Simulation summary

r²SCAN+rVV10 run on GaN(0001) with Cl at three quarters of a monolayer relative to the top Ga layer, top Ga atom (originally bonded to 3 N and 2 Cl) carrying 2 Br (the surface has 2 Cl fewer), periodic surface cell, 1.05 nm² in area (remark: the polar slab has an unscreened field) finished: net Bader charge on the Ga atom = 1.63 e, summed ligand Bader charge = -1.00 e, outward displacement of the Ga atom = 0.01 Å, shortest Ga-surface bond distance, d_min = 1.96 Å, number of unbroken bonds between the Ga atom and the surface = 3
r²SCAN+rVV10 run on stibnite Sb2S3 (Pnma), Ga on Sb's site, on the 4c site with 5 S neighbours at a mean 2.70 Å finished: gallium Bader net charge at a total defect charge of 0 = 1.33 e, gallium Bader net charge at a total defect charge of -2 = 0.65 e
r²SCAN+rVV10 run on GaF3(01-12) with one added GaF3 unit, added Ga atom (originally bonded to 6 F) carrying 2 NMe2 (the surface has 2 F fewer), periodic surface cell, 2.01 nm² in area (remark: a state may be metastable) finished: net Bader charge on the Ga atom = 1.97 e, summed ligand Bader charge = -0.72 e, outward displacement of the Ga atom = 0.11 Å, shortest Ga-surface bond distance, d_min = 2.00 Å, number of unbroken bonds between the Ga atom and the surface = 2